Calculated properties

the reactant complex of the gas-phase protolysis WOCl3F + HF → WOCl2F2 + HCl (singlet) was studied in PBE0-D3(BJ)//ωB97X-D3(BJ) (remark: not checked against measurements), where its enthalpy at 298 K with respect to the infinitely separated reactants equals -26.0 kJ mol⁻¹.